Formula & Symmetry & Theory & Remark & E_form [eV atom⁻¹] & measured \\
\hline
CuHf & Pm-3m & DFT (PBEsol) & - & -0.10 & - \\
NaSH & Pbcm & PET-OMAD-S+D3(BJ) (machine-learned potential) & - & -0.79 & NaSH (R-3m): formation enthalpy -56.76 kcal/mol, or -0.8205 eV/atom \\
Sn3SiS4Se4 & P-3m1 & rev-vdW-DF2 & - & -0.38 & - \\
In3B5C & Amm2 & RPBE & - & 0.45 & - \\
PbCdSe2 & P3m1 & r2SCAN+rVV10 & doubtful: it includes the strain energy of another functional's geometry & -0.52 & - \\
Pd2Pt2Co3Mn & Pmmm & DFT (PBEsol) & - & -0.02 & - \\
Ga2Ni6Gd3 & Im-3m & PBE+U & - & -0.50 & - \\
NbLi2PO6 & R3 & DFT (PBEsol) & - & -2.38 & - \\
ZrNbCN & P4/mmm & DFT (PBEsol) & - & -1.25 & - \\
MoTaSe4 & P-6m2 & rev-vdW-DF2 & doubtful: it includes the strain energy of another functional's geometry & -0.72 & - \\
ScIn3O6 & P-3m1 & r2SCAN+rVV10 & doubtful: it includes the strain energy of another functional's geometry & -2.31 & - \\
ideal beta-cristobalite germania & - & r2SCAN meta-GGA & - & -1.65 & GeO2 (phase not stated): formation enthalpy -551 kJ/mol (298 K) \\
CoPt2Fe9 & P4/mmm & PET-OMat-S (machine-learned potential) & - & -0.06 & - \\
SnHfN2F2 & P-4m2 & TPSS & - & -1.63 & - \\
Pd2GeSi & P21 & vdW-DF-cx & doubtful: it includes the strain energy of another functional's geometry & -0.37 & - \\
alpha-calcium fluoride & - & r2SCAN+rVV10 & - & -4.29 & formation enthalpy -1215 kJ/mol (298.15 K) \\